compound, space group, case, method, remark, result
Sc3AlO6, R3, -, MACE-MPA-0 (machine-learned potential), -, bulk modulus B 178 GPa
orthorhombic InB₅N₃P₃, "Amm2, orthorhombic", -, r²SCAN+D3(BJ), -, electron effective mass m* 0.17 m₀
monoclinic La₂MnSnO₆, "C2/m, monoclinic", uniaxial [100] strain of -2%, PET-OMat-S (machine-learned potential), -, strain-induced change in total energy 2.419 meV/atom; σ_uniaxial (tensile > 0) -2.798 GPa
tetragonal CsNa₂Ni₂F₇, "I4/mmm, tetragonal", -, PBE+U, -, lattice parameter a 4.106 angstrom; lattice parameter c 20.22 angstrom
Cd2SSe, P4/mmm, -1% biaxial strain in the (001) plane, PBE, doubtful, electronic DOS in a window of about ±0.2 eV centered on the Fermi energy 0.093 states/eV per atom
Ba2ZrTiO6, P4/mmm, -, r2SCAN, -, formation enthalpy -3.49 eV per atom
orthorhombic Hf₃Ti₅Si₈, "Pmm2, orthorhombic", under 5 GPa pressure, LDA, -, atomic volume 14.5 Å³ per atom
tetragonal Sr₂HfRuO₆, "P4/mmm, tetragonal", -3% biaxial strain parallel to (110), SevenNet-l3i5 (machine-learned potential), -, atomic volume 12.8 Å³ per atom